First-principles data

r2SCAN+SOC gives W2Sc2C3(001) surface in C2/m, monoclinic (slab thickness = 10.3 Å) an electronic DOS in a window of about ±0.2 eV centered on the Fermi energy of 0.541 states/eV per atom. LDA gives the (100) surface of CaRuRhAs2 in I-4m2 (8.2 Å film) an electronic DOS in a window of about ±0.2 eV centered on the Fermi energy of 0.575 states/eV per atom. r2SCAN gives InAg5Au4(100) surface in C2/m, monoclinic (slab thickness = 21.7 Å) (remark: doubtful) an electronic DOS in a window of about ±0.2 eV centered on the Fermi energy of 0.243 states/eV per atom. LDA gives InAg2Au in I4/mmm, tetragonal an electronic DOS in a window of about ±0.2 eV centered on the Fermi energy of 0.305 states/eV per atom and an average Fermi velocity of 11.14 10⁵ m/s. r2SCAN gives In2ZnPdPt2Hf3 in Amm2, orthorhombic an electronic DOS in a window of about ±0.2 eV centered on the Fermi energy of 0.269 states/eV per atom. HSE06 predicts that the (110) surface of PtSi in I4/mcm (11.6 Å film) has an electronic DOS in a window of about ±0.2 eV centered on the Fermi energy of 0.198 states/eV per atom. LDA gives Y3NiCu2Al3 in P-62m an electronic DOS in a window of about ±0.2 eV centered on the Fermi energy of 0.788 states/eV per atom. r2SCAN gives CoFe5Hf6(001) surface in Immm, orthorhombic (slab thickness = 19.8 Å) an electronic DOS in a window of about ±0.2 eV centered on the Fermi energy of 0.507 states/eV per atom, a spin polarization near the Fermi level of 4.08 % and a largest atomic spin magnetic moment of 2.349 Bohr magnetons. HSE06 gives Gd2B3C2(100) surface in Cmmm, orthorhombic (slab thickness = 8.5 Å) an electronic DOS in a window of about ±0.2 eV centered on the Fermi energy of 0.236 states/eV per atom, a spin polarization near the Fermi level of -1.73 % and a largest atomic spin magnetic moment of 7.114 Bohr magnetons. r2SCAN+SOC gives BiZrHf(110) surface in I4mm, tetragonal (slab thickness = 7.9 Å) an electronic DOS in a window of about ±0.2 eV centered on the Fermi energy of 1.094 states/eV per atom. BEEF-vdW predicts that Ru6Ti5As(001) surface in Immm, orthorhombic (slab thickness = 6.4 Å) has an electronic DOS in a window of about ±0.2 eV centered on the Fermi energy of 0.809 states/eV per atom. r2SCAN predicts that a (110) film of Sc3GaO (about 13 Å thick (on the ordered crystal's own axes)) has an electronic DOS in a window of about ±0.2 eV centered on the Fermi energy of 0.749 states/eV per atom. HSE06 gives a film with its surfaces parallel to the (100) planes of NiPt2Fe (thickness ≈ 9 Å, Ru substituted for the outermost Fe) an electronic DOS in a window of about ±0.2 eV centered on the Fermi energy of 0.430 states/eV per atom, a spin polarization near the Fermi level of -32.96 % and a largest atomic spin magnetic moment of 3.656 Bohr magnetons. HSE06 predicts that NiCaPN(100) surface in P4/nmm, tetragonal (slab thickness = 9.0 Å) has an electronic DOS in a window of about ±0.2 eV centered on the Fermi energy of 0.316 states/eV per atom. r2SCAN gives a freestanding sheet of 1T-TiSSe (1 ML) an electronic DOS in a window of about ±0.2 eV centered on the Fermi energy of 0.235 states/eV per atom. BEEF-vdW predicts that a film with its surfaces parallel to the (001) planes of InZn2La (around 8 Å in thickness, indices relative to the ordered structure's axes, outermost In exchanged for Al) has an electronic DOS in a window of about ±0.2 eV centered on the Fermi energy of 0.681 states/eV per atom. r2SCAN gives GaAg3Sr(100) surface in I4mm, tetragonal (slab thickness = 4.7 Å) an electronic DOS in a window of about ±0.2 eV centered on the Fermi energy of 0.520 states/eV per atom. r2SCAN gives Sc4BBr3Cl2 in C2/m an electronic DOS in a window of about ±0.2 eV centered on the Fermi energy of 0.419 states/eV per atom. PBEsol predicts that Co2Fe2Mn3 in R-3m, rhombohedral has an electronic DOS in a window of about ±0.2 eV centered on the Fermi energy of 1.564 states/eV per atom, a G_VRH of 168.4 GPa, an E_VRH of 427.3 GPa, an elastic tensor component C11 of 576.0 GPa, an elastic tensor component C12 of 198.7 GPa and an elastic tensor component C13 of 150.1 GPa. HSE06 gives CuBa2O3(100) surface in Immm, orthorhombic (slab thickness = 5.6 Å) (remark: doubtful) an electronic DOS in a window of about ±0.2 eV centered on the Fermi energy of 0.261 states/eV per atom. MS-B86bl predicts that AlPdMg4 in I422, tetragonal has an electronic DOS in a window of about ±0.2 eV centered on the Fermi energy of 0.321 states/eV per atom. PBEsol predicts that NiRh3(111) surface in Pm-3m, cubic (slab thickness = 4.3 Å) (remark: doubtful) has an electronic DOS in a window of about ±0.2 eV centered on the Fermi energy of 1.795 states/eV per atom. HSEsol+SOC gives a (100) film of SrAg5In (about 7 Å thick, with Au for the outermost Ag) an electronic DOS in a window of about ±0.2 eV centered on the Fermi energy of 0.286 states/eV per atom. PBEsol predicts that Sn3AuBa(100) surface in I4mm, tetragonal (slab thickness = 10.0 Å) (remark: doubtful) has an electronic DOS in a window of about ±0.2 eV centered on the Fermi energy of 0.294 states/eV per atom.